Simulation summary

[RPBE//rev-vdW-DF2] the reaction CH3NCH2* → CH3NCH* + H* on Mo(110): E_TS − E_IS, with the adsorbed reactant as initial state = 0.38 eV, energy of the activated complex relative to the reactant in the gas phase = -1.22 eV
[rev-vdW-DF2] reaction RuO(PhEt)* → Ru(PhEt)* + O* on Ru(10-15), PhEt: ethylbenzene (remark: this method missed its lab check; the barrier may be too low, as DFT didn't follow the whole path): E_TS − E_IS, with the adsorbed reactant as initial state = 0.20 eV